DFT results

Compound & Space group & System & Theory & Remark & Result \\
\hline
SbI3 & P-31m & neutral I vacancy, 24-atom cell & DFT (LDA) & doubtful: the moment doesn't fit the electron count, so bands are partly filled on this k-mesh & net magnetic moment of the simulation cell (spin only) 0.505 Bohr magnetons; highest spin magnetic moment among all atomic sites 0.057 Bohr magnetons \\
Hg5SSe2Te2 & R3m & (11-20) surface, 6.6 Å film & DFT (PBEsol) & - & surface energy 0.2 J/m^2 \\
VCr2Se2Te4 & C2/m, No. 12 & two-dimensional crystal, number of layers: 1 & DFT (LDA) & doubtful & work function φ 5.1 eV \\
K2GeAs2 & Ibam, No. 72 & neutral vacancy on the As sublattice, cell size N_atoms = 30 & DFT (r2SCAN) & - & net magnetic moment of the simulation cell (spin only) 1 Bohr magnetons; highest spin magnetic moment among all atomic sites 0.127 Bohr magnetons \\
Mg2CdHg2S5 & I-4m2, No. 119 & - & DFT (LDA) & - & formation energy -0.8 eV atom⁻¹ \\
CoWP & Pnma, No. 62 & (001) face, 13.4 Å thick film & DFT (PBEsol) & - & surface energy 2.8 J/m^2 \\
CdBiS2Cl & Pnma & (001) surface, 18.8 Å film & HSE06@PBE & - & VBM depth below vacuum 5.6 eV \\
YN & Fm-3m, No. 225 & (001) face, 14.5 Å thick film & DFT (PBEsol) & doubtful: it includes the strain energy of another functional's geometry & surface energy 1.1 J/m^2 \\